- AgRu15Ti16 (Fm-3m): DFT (r2SCAN) compression modulus 222 GPa
- Ti14V8SiCH3Se42 (R3): r2SCAN+rVV10 (remark: the magnetic order is undecided) net magnetization 0.10 Bohr magnetons per atom
- Al3Ni4Si (R3), (21-31) surface: RPBE DFT-RPBE adsorption energy E_ad of molecularly adsorbed H2O -0.34 eV
- Ga2IrLi (Fm-3m): r2SCAN+rVV10 G-modulus 45 GPa, E-modulus 121 GPa